NbSi2(10-12) surface reaction NbBr5* → NbBr4* + Br* (Si-terminated slab, 13.7 at./nm² of preadsorbed Si), 1.53 nm² surface supercell | rev-vdW-DF2 (remark: the layer has a lower arrangement that the search missed; the barrier may be too high, as the path starts above the reactants' lowest state; the surface itself rearranges) | Nb-Br bond length in the transition state (breaking bond) 4.23 Å | transition-state imaginary-mode wavenumber with immobile slab atoms, sign dropped 19 cm^-1 | net Bader charge on the adsorbate in the activated complex -0.90 e | change in forward activation energy on including zero-point energy -0.01 eV